DFT results

the scandium hafnium nitride Sc2Hf3N4 (space group P-3m1) (face: (0 0 1), rich: N) was studied in DFT-r2SCAN, where its surface energy of the lowest termination of (001) where N is richest equals 2.28 J/m² and its work function of the lowest termination of (001) where N is richest equals 4.34 eV.